Simulation summary

Within r²SCAN50, LiCa2AsO (P4/mmm) (on the lattice of LiCa2PO) is found to have a calculated electronic band gap of 3.2 eV. Within WC, ZnInAsSe (R3m) (+1% biaxial strain in the (0001) plane) (remark: doubtful: the result may owe much to the strain of another method's geometry) is found to have a calculated electronic band gap of 0.0 eV. Within HSE, Al2PAs (P21/m) (on the lattice of Ga2PAs) is found to have a calculated electronic band gap of 0.9 eV. Within SOGGA, CsHF (C2/m) (at 1.5 GPa) is found to have a calculated electronic band gap of 5.5 eV.